Simulation summary

Formula & System & Theory & Remark & Height of the 0/-1 charge-state transition level above the valence band maximum of monoclinic ZrO2 [eV] \\
\hline
H interstitial near the m-ZrO2(001)/a-SiO2 interface & depth of 0.7 Å in amorphous SiO2 from interface 1, 1 O neighbor(s) in charge state +1, 1 Si neighbor(s) in charge state -1 & r2SCAN & one site in one model; a metastable level in HSE06; the same calculation in HSE06 missed its lab check & 1.56 \\